Computed values

compound & symmetry & system & theory & remark & result & measured \\
\hline
Ge3N4 & I-43d & O-for-N substitution (O_N), 1/16 substitution & rVV10 & - & computed widest gap near the Fermi level 1.244 eV; computed gap between filled and empty levels 0.000 eV & - \\
CsO8P2Sb & P-3 & neutral O vacancy (V_O) (4-fold site), 36-atom simulation cell & PBE0@PBE & - & computed widest gap near the Fermi level 4.899 eV; computed gap between filled and empty levels 4.899 eV & - \\
beta-CK2O3 & - & B-for-C substitution (B_C), 12.5% B substitution & HSEsol & - & computed widest gap near the Fermi level 4.094 eV; computed gap between filled and empty levels 1.558 eV; net spin moment of the cell 1 μB; largest spin moment on one atom 0.231 μB & - \\
GaInN4Sc2 & P21/m & - & DFT-HSE06 & - & computed widest gap near the Fermi level 2.605 eV; computed gap between filled and empty levels 2.605 eV & - \\
BrIS2Sb2 & - & Se-for-I substitution (Se_I) in a sheet, 25% Se substitution & HSEsol & - & computed widest gap near the Fermi level 1.783 eV; computed gap between filled and empty levels 0.230 eV; net spin moment of the cell 1 μB; largest spin moment on one atom 0.202 μB & - \\
CdFPPb & P4/nmm & neutral Cd on the Pb site (Cd_Pb), 32-atom simulation cell & HSEsol & - & computed widest gap near the Fermi level 0.955 eV; computed gap between filled and empty levels 0.955 eV & - \\
AlGaMgO4 & Imma & neutral Ga vacancy (V_Ga), 28-atom simulation cell & revPBE & - & computed widest gap near the Fermi level 3.475 eV; computed gap between filled and empty levels 0.000 eV & - \\
BaO3Ti & Pm & neutral O vacancy (V_O) (next to 2 Ti), 30-atom simulation cell & DFT-PBEsol & doubtful: the moment doesn't fit the electron count, so bands are partly filled on this k-mesh & computed widest gap near the Fermi level 1.918 eV; computed gap between filled and empty levels 0.000 eV & undoped BaO3Ti (tetragonal, P4mm): band gap 3.26 eV (298 K) \\
CdMgO4Zn2 & Pm & Cu-for-Zn substitution (Cu_Zn) (site 1 of 2), 25% Cu substitution & DFT-HSE06 & - & computed widest gap near the Fermi level 2.205 eV; computed gap between filled and empty levels 2.205 eV; net spin moment of the cell 1 μB; largest spin moment on one atom 0.777 μB & - \\
Mg4GeSiO8 & I-4 & neutral O vacancy (next to 1 Si), 28-atom cell & HSE06@PBE & - & computed widest gap near the Fermi level 3.678 eV; computed gap between filled and empty levels 3.678 eV & - \\
LiMnNbO4 & P4322 & neutral Li-on-Mn antisite, 28-atom cell & DFT-HSE06 & - & computed widest gap near the Fermi level 1.620 eV; computed gap between filled and empty levels 1.360 eV; net spin moment of the cell 14 μB; largest spin moment on one atom 4.543 μB & - \\
hexagonal GaInO3 & P63/mmc & Sn-for-In substitution (Sn_In), 1/6 substitution & WC & - & computed widest gap near the Fermi level 1.442 eV; computed gap between filled and empty levels 0.000 eV & undoped GaInO3 (β-Ga2O3 type, C2/m): band gap 3.3 eV (approximate) \\
perovskite CdCsF3 & - & Rb-for-Cs substitution (Rb_Cs), 1/8 substitution & PBE0@PBE & - & computed widest gap near the Fermi level 5.955 eV; computed gap between filled and empty levels 5.955 eV & - \\
LaO3Y & R32 & - & DFT-HSE06 & - & computed widest gap near the Fermi level 5.360 eV; computed gap between filled and empty levels 5.360 eV & - \\
Be4Se3Te & P-43m & - & DFT-r2SCAN & - & computed widest gap near the Fermi level 2.493 eV; computed gap between filled and empty levels 2.493 eV & - \\
SSeZn2 & P3m1 & As-for-S substitution (As_S), doped at 1 in 9, biaxially strained by +1% in the (0001) plane & DFT-HSE06 & - & computed widest gap near the Fermi level 1.934 eV; computed gap between filled and empty levels 0.330 eV; largest spin moment on one atom 0.219 μB & - \\